Computed values

r2SCAN+rVV10 predicts that an MFM capacitor at V = 0 (film: Pca21 Hf0.5Zr0.5O2 (001), both electrodes: TiN (111) with Ti termination) (8 cation planes thick, ordered alloy, rock-salt TiN strained to fit the film, abrupt single-domain model, polarization counted from cubic fluorite, with 1/2 O added and 1/2 H added for each outermost cation at its top interface, at the bottom electrode) (remark: this method missed its lab check; includes any change in the interface's bonding) has an n-type SBH difference between polarization states (away from minus toward the electrode) of 0.61 eV and an effective charge-screening length l_eff of 0.051 Å.